gaseous ZnCl(NEtMe) (name: chloro(ethylmethylamido)zinc) was studied in binary-encounter-Bethe (BEB) theory on G0W0 levels//ωB97X-D3(BJ) (remark: not checked against measurements), where its total electron impact ionisation cross-section at 70 eV equals 17.3 Å², its total electron impact ionisation cross-section at 100 eV equals 17.0 Å², its total electron impact ionisation cross-section at 200 eV equals 13.9 Å², its total electron impact ionisation cross-section at 500 eV equals 8.55 Å² and its total electron impact ionisation cross-section at 1000 eV equals 5.32 Å². Within binary-encounter-Bethe (BEB) theory on G0W0 levels//ωB97X-D3(BJ), gaseous Cu(acac)(PF3) (name: (acetylacetonato)(trifluorophosphine)copper) (remark: not checked against measurements) is found to have a total electron impact ionisation cross-section at 70 eV of 24.2 Å², a total electron impact ionisation cross-section at 100 eV of 24.9 Å², a total electron impact ionisation cross-section at 200 eV of 21.8 Å², a total electron impact ionisation cross-section at 500 eV of 14.0 Å² and a total electron impact ionisation cross-section at 1000 eV of 8.88 Å².